Computed values

At the r²SCAN+rVV10 level, an N atom (bonded to 2 C and Hf, and to Ir of the surface; one of 2 alike) of intact adsorbed HfCp(NMe2)3 on uncovered (111) face of iridium (surface coverage 0.98 nm⁻²) (remark: partly dissociated, with a bond stretched by over 18%) shows a N-C bond length (min) of 1.46 Å, a longest N–C bond length of 1.47 Å, a N–Hf bond length of 2.30 Å, a N–Ir bond length to the surface of 2.13 Å and a height above the topmost non-hydrogen atom of the adsorbate-free surface of 2.3 Å.

According to r²SCAN+rVV10, an N atom (bonded to 2 C and Ga; accepting an H bond from O; one of 3 alike) of intact adsorbed Ga(NMe2)3 on (0001)-oriented α-Al$_2$O$_3$ with its surface hydroxylated to 15.3 bridging OH per nm² (surface coverage 0.73 nm⁻²) has a N-C bond length (min) of 1.45 Å, a longest N–C bond length of 1.46 Å, a N–Ga bond length of 1.91 Å, a H···acceptor distance of the hydrogen bond accepted from O of 1.66 Å and a height above the topmost non-hydrogen atom of the adsorbate-free surface of 2.5 Å.